Calculated properties

Task: estimate the r2SCAN shifted to the HSE06 gap result for K₆TlF₁₂ (R3̄).
Answer: RI at 589 nm (polarization ⊥ c) 1.46 and refractive index along the c axis at 589 nm 1.44

Q: What does r2SCAN+rVV10 shifted to the HSE06 gap give for Na₂Ag₂ThSe₄ (C2/m)?
A: The refractive index at 589 nm nearly normal to the ab plane is 2.71, the principal refractive index at 589 nm (10° from a) is 2.87 and the b-axis refractive index at 589 nm is 2.87.

Task: estimate the r2SCAN+U shifted to the HSE06 gap result for BiCoO3 (Pnma).
Answer: RI at 589 nm (along a) 3.93, b-axis refractive index at 589 nm 3.24 and refractive index along the c axis at 589 nm 3.11

Task: estimate the r2SCAN shifted to the HSE06 gap result for CsK2CuO2 (Pnnm).
Answer: RI at 589 nm (along a) 1.85, b-axis refractive index at 589 nm 1.85 and refractive index along the c axis at 589 nm 1.83